According to HSE06 hybrid DFT, Nb on Hf's site next to S on O's site in monoclinic HfO2 (P21/c) (charge -1, spin 1, on the O site with 3 Hf at a mean 2.08 Å, about C1 symmetry, nucleus: O with 3 Hf at 2.12 to 2.23 Å and 1 Nb at 2.17 Å, 2.17 Å from the atom with the most spin) (remark: the sign means little, as η is near 1) has a quadrupole coupling eQVzz/h of ¹⁷O of -0.52 MHz and a field-gradient asymmetry η of 0.91. At the r²SCAN on HSE06 geometries level, Zn at the Ti position (ZnTi) in tetragonal SrTiO₃ (I4/mcm, tetragonal) (charge -1, spin 1/2, about C1 symmetry, nucleus: O with 2 Ti at 1.89 to 2.08 Å and 3 Sr at 2.70 to 2.79 Å, 5.1 Å from the atom with the most spin) (remark: this charge is never the stable one; some of the distortion may be the host's own; the sign means little, as η is near 1) shows a quadrupole coupling eQVzz/h of ¹⁷O of 1.13 MHz. According to r²SCAN on HSE06 geometries, Cd at the In position (CdIn) in bixbyite In₂O₃ (charge 0, spin 1/2, on the In site with 6 O at a mean 2.19 Å, about C2 symmetry, nucleus: O with 1 Cd at 2.14 Å and 3 In at 2.19 to 2.24 Å, with the most spin, mean of 2 alike) has a quadrupole coupling eQVzz/h of ¹⁷O of -4.19 MHz and a net spin on the atom (in its Voronoi cell) of 0.214 electrons. At the r²SCAN on HSE06 geometries level, the Ga–vacancy complex (GaAl–VAl) in alpha-Al₂O₃ (R3̄c, rhombohedral) (charge -1, spin 1, about C1 symmetry, nucleus: O with 3 Al at 1.87 to 1.99 Å, 7.0 Å from the atom with the most spin) shows a quadrupole coupling eQVzz/h of ¹⁷O of -11.1 MHz and a net spin on the atom (in its Voronoi cell) of 0.702 electrons. According to HSE06 hybrid DFT, the vacancy–vacancy complex (VO–VO) in zircon-type ZrSiO₄ (charge +1, spin 1/2, about C2v symmetry, nucleus: O with 1 Si at 1.65 Å and 2 Zr at 2.12 to 2.25 Å, 3.85 Å from the atom with the most spin, mean of 2 alike) (remark: the sign means little, as η is near 1) has a quadrupole coupling eQVzz/h of ¹⁷O of 3.29 MHz and a field-gradient asymmetry η of 0.97. According to r²SCAN on HSE06 geometries, the F–F complex (F_{O}–Fᵢ) in m-ZrO₂ (charge +1, spin 1/2, on the O site with 3 Zr at a mean 2.09 Å, about C1 symmetry, nucleus: O with 1 F at 2.09 Å and 3 Zr at 2.16 to 2.29 Å, with the most spin) has a quadrupole coupling eQVzz/h of ¹⁷O of -11.5 MHz and a net spin on the atom (in its Voronoi cell) of 0.729 electrons. At the r²SCAN on HSE06 geometries level, the N–N complex (NO–NO) in HfZrO₄ (Pc, monoclinic) (polar orthorhombic phase, Hf and Zr in alternate (001) planes, charge +3, spin 1/2, on the O site with 2 Hf and 1 Zr at a mean 2.11 Å and the O site with 2 Hf and 2 Zr at a mean 2.19 Å, about C1 symmetry, nucleus: O with 2 Zr at 2.14 to 2.31 Å and 2 Hf at 2.19 Å, 4.39 Å from the atom with the most spin) shows a quadrupole coupling eQVzz/h of ¹⁷O of -0.75 MHz and a net spin on the atom (in its Voronoi cell) of 0.008 electrons. According to r²SCAN on HSE06 geometries, Co on La's site in hexagonal La2O3 (P-3m1) (charge +2, spin 3, about Cs symmetry, nucleus: O with 1 Co at 1.84 Å and 3 La at 2.40 Å, 1.84 Å from the atom with the most spin) (remark: a lower, rearranged state exists) has a quadrupole coupling eQVzz/h of ¹⁷O of -3.18 MHz and a net spin on the atom (in its Voronoi cell) of 0.343 electrons.